HSE06+D3(BJ) predicts that TiPtS3Se (space group P3m1) has a calculated smallest valence-to-conduction band gap at the same k-point of 0.762 eV.